First-principles data

- Ta₂Mo₃ (C2/m, #12): SCAN calculated bandgap 0.00 eV
- Sc4TiCd5 (P4/mmm): HSE06 calculated bandgap 0.00 eV
- SrHfTeO6 (P312): PBEsol calculated bandgap 2.73 eV
- Mg₃AlB₈ (P6/mmm, #191): LDA calculated bandgap 0.00 eV
- Sn₄SSe₆Te (P3m1, #156), +3% uniaxial strain along [11-20]: HSE06+D3(BJ) calculated bandgap 0.00 eV
- MnCo2Mg3 (P4/mmm): HISS (remark: doubtful: it relaxed to a cell whose proportions differ from the given one's by over 8%) calculated bandgap 0.00 eV
- Li₅MnPt₆ (Immm, #71), spins ferromagnetic: HSE06 calculated bandgap 0.00 eV
- Zr₄CoNiGe₂Si₂ (Cm, #8): HSE06 calculated bandgap 0.00 eV
- Pb₂SnS₃ (Pmmn, #59), +1% biaxial strain in the (001) plane, other dimensions held: sX-LDA calculated bandgap 0.92 eV
- Y2SiCrO8 (I-4), at 4 GPa: revPBE0 calculated bandgap 2.78 eV
- NiCoAl4 (P3m1): LDA calculated bandgap 0.00 eV
- MnCoPd₂Ni₈ (P1̄, #2), +1.6% biaxial strain in the (001) plane: HSE06 calculated bandgap 0.00 eV
- ScLu₅N₆ (C2/m, #12): r2SCAN calculated bandgap 0.19 eV
- TaRu₃O₈ (R3̄, #148): HSE06 calculated bandgap 0.00 eV
- CuAg₃V₄O₁₂ (Immm, #71): r2SCAN calculated bandgap 0.00 eV
- Sr₃In₂O₆ (I4/mmm, #139), -0.75% biaxial strain in the (001) plane: HSE06 calculated bandgap 2.28 eV